Computed values

intermetallic MgCeNi4 (space group No. 216), point defect Cu_Ni, site fraction 1/32 by PBEsol → lattice constant a 6.932 Å, average bond length at the dopant site (6 nearest neighbors) 2.457 Å, ΔV_atom/V_atom 0.274 %
Zn2SnGeP4 (space group No. 82) by r²SCAN → lattice constant a 5.547 Å, c lattice constant 11.04 Å
Zn7S2Te5 (space group No. 160), point defect Se_S (site 1 of 2), 12.5% Se doping by HSE06 → lattice constant a 4.215 Å, c lattice constant 72.21 Å, average bond length at the dopant site (4 nearest neighbors) 2.551 Å, ΔV_atom/V_atom 0.449 %
Rb2Ba3Cu2Sb2S10 (space group No. 12) by r²SCAN → lattice constant a 16.06 Å, cell length b 7.408 Å, c lattice constant 9.308 Å
Pb4Sn4Se3Te5 (space group No. 8) by r²SCAN → lattice constant a 15.45 Å, cell length b 8.921 Å, c lattice constant 7.854 Å, conventional unit-cell parameter β 109.4 deg
intermetallic Pd6NiIn5 (space group No. 71) by r²SCAN → lattice constant a 4.293 Å, cell length b 7.152 Å, c lattice constant 13.06 Å, density ρ 10.53 g/cm3, mean nearest-neighbour distance 2.742 Å, minimum interatomic distance 2.706 Å
Sb3O4Cl (space group No. 13) by HSE06 → lattice constant a 9.751 Å, cell length b 5.403 Å, c lattice constant 5.665 Å
Sr5Ga5Bi (space group P-6m2), Pb substituting for Bi, 1 in 4 by r²SCAN → lattice constant a 5.789 Å, c lattice constant 10.55 Å, average bond length at the dopant site (5 nearest neighbors) 3.379 Å, ΔV_atom/V_atom -0.332 %